Calculated properties

According to MACE-MPA-0 (machine-learned potential), Ge2 Rh3 Sc3 Si1 (P-62m) has a bulk modulus of 144 GPa.